First-principles data

Compound  Case  Functional  Remark  O 1s binding energy shift without final-state effects, relative to the O average in the defect-free film [eV]  Initial-state O 1s core-level binding energy shift relative to the same atom in the defect-free structure [eV]
amorphous phase of InGaZnO4 (3 K/ps quench)  O atom (neighbours Ga at 1.86 Å (which has 4 O), Ga at 1.99 Å (5 O), In at 2.23 Å (5 O), In at 2.28 Å (5 O); 2.23 Å from the defect) at an O vacancy holding one H (charge -1; as H on metal; the missing O was bonded to 3 In; nearest metals In at 1.6 Å, In at 2.1 Å, In at 2.2 Å, Ga at 2.9 Å and Ga at 3.5 Å)  r2SCAN meta-GGA  not checked against measurements; a learned potential made the glass; metals trap two of the electrons, and in HSE06 such forms are almost never as stable as charge +1; without the cell's charged background, about 0.2 eV higher per unit of positive charge; with the core hole its sign may differ  0.32  0.55